According to r²SCAN, the (110) surface of Sc2ZrPd3 (space group P4/mmm) (9.1 Å film) has a work function of 3.7 eV.
According to PBEsol, AgIn2Sn2 (space group I4mm) has a lowest zone-centre optic mode frequency (negative when imaginary) of 20.93 cm^-1.
At the PBEsol level, Sc2HfO5 (space group Cmcm) (remark: doubtful) shows a CBM effective mass of 2.81 m_0.
According to LDA, CdZn5SeTe5 (space group P3m1) has a computed maximum gap around the Fermi energy of 0.804 eV and a computed energy gap between occupied and unoccupied states of 0.804 eV.